baddeleyite-type hafnium oxide, defect pair of a substitutional Mg impurity at the Hf site and a substitutional Ti impurity at the Hf site, charge -2, atom: Mg with 7 O at 2.07 to 2.49 Å, part of the defect
functional: HSE06 ΔSCF on r2SCAN geometries
remark: such values missed their lab check, which had only other elements; the frozen core may make Mg's shifts 10 to 20% too large
core-level Mg 2p binding-energy shift (relative to Mg on Hf's site at charge -2): 0.18 eV

rutile TiO2 [P42/mnm], F on O's site next to Mg on Ti's site, charge -1, atom: Mg with 1 F at 2.01 Å and 5 O at 2.02 to 2.04 Å, part of the defect
functional: r2SCAN ΔSCF
remark: such values missed their lab check, which had only other elements; the frozen core may make Mg's shifts 10 to 20% too large
core-level Mg 2p binding-energy shift (relative to Mg on Ti's site at charge -2): 0.18 eV
initial-state part of the Mg 2p shift (relative to Mg on Ti's site at charge -2): 0.10 eV
final-state (screening) part of the Mg 2p shift (relative to Mg on Ti's site at charge -2): 0.08 eV